{"compound": "Rb2CrF5", "space_group": "P4/mmm", "system": "+4.5% biaxial strain in the (001) plane, other dimensions held", "method": "r²SCAN", "calculated band gap [eV]": 2.8}
{"compound": "orthorhombic HfZrPt2Ga4", "space_group": "Amm2, No. 38", "method": "r2SCAN-L", "calculated band gap [eV]": 0.0}
{"compound": "Rb2YScS4", "space_group": "P2/m", "method": "LDA", "calculated band gap [eV]": 1.7}
{"compound": "Li2H6SO3", "space_group": "Amm2", "method": "rVV10", "calculated band gap [eV]": 2.8}
{"compound": "tetragonal AgLiHgSiS4", "space_group": "I-4, No. 82", "method": "Hartree-Fock+SOC", "calculated band gap [eV]": 8.4}
{"compound": "monoclinic Ga2Al4PNAs4", "space_group": "Cm, No. 8", "system": "strained +1.5% in shear between [001] and [010]", "method": "DSH", "calculated band gap [eV]": 1.2}
{"compound": "rhombohedral TiV2C2", "space_group": "R-3m, No. 166", "method": "r²SCAN", "calculated band gap [eV]": 0.0}
{"compound": "HgZn3S3Te", "space_group": "P3m1", "method": "r2SCAN0", "calculated band gap [eV]": 1.6}